According to one-shot HSE06 on r²SCAN+rVV10 orbitals and geometries, a vacuum-separated HfO2 (110) slab containing 6 cation layers and constructed from the monoclinic structure (space group P21/c) (no adsorbates) (remark: not checked against measurements; the k-mesh can miss a band edge) has an ionization energy averaged over both surfaces of 6.86 eV, an electron affinity averaged over both surfaces of 1.53 eV and a calculated band gap Eg (counting any surface states) of 5.33 eV.